Relaxed structures from a DFT study of the gas-phase abstraction IrH(PF3)4 + NH2 → Ir(PF3)4 + NH3

They can include metastable forms and fragments. Learned potentials proposed many of the starting structures.

The reactants' complex (12 F, 3 H, 1 Ir, 1 N and 4 P atoms, doublet), relaxed in ωB97X-D3(BJ):
21
pbc="F F F"
Ir -0.096 0.467 -0.303
F -1.659 -1.97 1.271
P -1.593 -1.145 -0.056
F -3.117 -0.797 -0.13
F -1.586 -2.333 -1.063
F -0.087 2.138 2.504
P -0.935 1.838 1.23
F -1.303 3.301 0.855
F -2.266 1.445 1.94
F -0.718 3.233 -1.969
P -0.171 1.775 -2.07
F -0.994 1.312 -3.316
F 1.157 2.087 -2.832
F 1.878 -0.721 2.054
P 1.832 0.094 0.719
F 2.681 1.31 1.22
F 2.954 -0.662 -0.05
H 0.519 -0.526 -1.431
N 1.069 -3.213 0.391
H 1.416 -3.609 1.274
H 1.018 -4.023 -0.238
